Calculated properties

Within hybrid DFT (HSE06), the Fe3Co2 (110) surface [#123] (5.9 Å thick layer) is found to have a total magnetic moment per atom of 2.6 μ_B/atom. TiPd4Ni3Ge4 [#111] was studied in HISS, where its total magnetic moment per atom equals 0.2 μ_B/atom.